At the HSE06@PBE level, SbSI (P2_1/m, no. 11) (-1.5% uniaxial strain along [100], other dimensions held) shows a calculated smallest valence-to-conduction band gap at the same k-point of 2.065 eV. Experiment gives unstrained SbSI (phase not stated) a smallest direct gap of 2.03 eV (thermoabsorption).

According to DFT (LDA), Mg2ZrTiO6 (R3) (remark: doubtful: it includes the strain energy of another functional's geometry) has an enthalpy of formation of -3.27 eV atom⁻¹.

According to DFT-PBEsol, LuTlSe2 (R-3m, no. 166) (on the lattice of ScTlSe2) has an average distance from each atom to its closest neighbor of 2.853 Å and a ⟨d_NN⟩ (Lu site, 6-fold coordination) of 2.753 Å.

At the DFT-PBE level, HfTaSiGe (Pmn2_1, no. 31) shows a volumetric mass density of 10.95 g/cc, an average distance from each atom to its closest neighbor of 2.653 Å, an a-axis length of 3.664 Å, a b-axis length of 7.790 Å, a c-axis lattice parameter of 4.890 Å and a ⟨d_NN⟩ (Hf site, 11-fold coordination) of 2.935 Å.

At the DFT-PBE level, FeNiB2 (Pmn2_1, no. 31) (-1.5% uniaxial strain along [100]) shows a density of states within about 0.2 eV of the Fermi energy of 0.495 states/eV per atom, a strain energy of 1.593 meV/atom and a σ (uniaxial, tension positive) of -3.030 GPa.

According to DFT-PBEsol, TaMoN (P3m1, no. 156) has a compression modulus of 286 GPa.

According to DFT-PBE, ordered Zr0.25Ti0.75Si (Pmm2, no. 25) (at 10 GPa) has an atomic volume of 14.4 A^3/atom.

According to PET-OMat-S (machine-learned potential), Na2BiSbO6 (R3, no. 146) (+1% biaxial strain in the (0001) plane) has an atomic volume of 14.6 A^3/atom.

At the DFT-PBEsol level, NaTlSb2Se4 (C2/m) (+1% uniaxial strain along [001]) shows an a-axis length of 14.44 Å, a b-axis length of 4.119 Å, a c-axis lattice parameter of 7.281 Å, a volumetric mass density of 6.135 g/cc, an average distance from each atom to its closest neighbor of 2.860 Å and a shortest Na nearest-neighbour distance of 3.016 Å.

At the rVV10 level, Sn3PbSeS3 (Imma) (remark: doubtful: it includes the strain energy of another functional's geometry) shows an enthalpy of formation of -0.57 eV atom⁻¹.

At the MACE-MPA-0+D3(BJ) (machine-learned potential) level, ordered In0.125Ga0.875Se (P3m1, no. 156) (remark: without LO-TO splitting) shows a highest-frequency Γ mode without LO–TO splitting of 290 1/cm.

According to SevenNet-l3i5 (machine-learned potential), Tl2DyCuCl6 (Fm-3m, no. 225) has an atomic volume of 27.4 A^3/atom.

At the PET-OMat-S (machine-learned potential) level, CoCuSn2 (Pmn2_1, no. 31) shows a lowest Γ-point phonon frequency excluding acoustic modes (imaginary reported as negative) of 65.19 1/cm.

According to PET-OMat-S (machine-learned potential), ordered AlSb0.5As0.5 (P-4m2, no. 115) has an enthalpy of formation of -0.29 eV atom⁻¹.

At the PET-OMat-S+D3(BJ) (machine-learned potential) level, ordered Ge0.75Si0.25O2 (Immm, no. 71) (-2.4% uniaxial strain along [100]) shows an atomic volume of 9.1 A^3/atom.

At the DFT-PBEsol level, 2H-SiC (+2.4% biaxial strain in the (10-10) plane, other dimensions held) shows an effective mass of electrons of 0.36 m_0. When unstrained SiC (phase not stated) is measured, the electron mass is 0.6 m_e.